[HSE06 hybrid DFT] β-Si3N4 (P63/m), Ge on Si's site next to Mg on Si's site, charge -1, spin 1/2, about Cs symmetry, nucleus: Mg with 4 N at 1.92 to 2.00 Å, part of the defect, 2.0 Å from the atom with the most spin (remark: the isotropic part lacks core polarization): isotropic HFCC of magnesium-25 = 2.88 MHz, b(²⁵Mg) = (A∥ − a)/2 = -0.18 MHz
[PBEsol on HSE06 geometries] wurtzite aluminum nitride (No. 186), C(N)–Mg(Al) pair, charge -1, spin 1/2, about C3v symmetry, nucleus: Mg with 3 N at 2.01 to 2.02 Å and 1 C at 2.16 Å, part of the defect, 2.16 Å from the atom with the most spin (remark: the isotropic part lacks core polarization): isotropic HFCC of magnesium-25 = -10.4 MHz, b(²⁵Mg) = (A∥ − a)/2 = -3.46 MHz